Calculated properties

* CsNa2NbO4 (space group I-42m): r2SCAN shifted to the HSE06 gap direct optical absorption onset E_onset at 1 μm⁻¹ 6.09 eV, calculated absorption threshold measured from the band-gap energy 0.63 eV, direct optical absorption onset E_onset at 10 μm⁻¹ 6.70 eV, absorption coefficient at 589 nm from direct transitions 0.00 per μm, ideal solar cell efficiency η (thickness L = 0.5 μm, direct absorption) 0.0 %
* Co2NiInC (space group P4/mmm): r²SCAN volume 11 Å3/atom
* HfVCl6 (space group P-31c): HSE06 calculated Eg^dir 3.27 eV, calculated band gap in the presence of spin-orbit coupling 3.22 eV
* Sr3Ga2Si (space group Pnma): r²SCAN heat of formation -0.4 eV/atom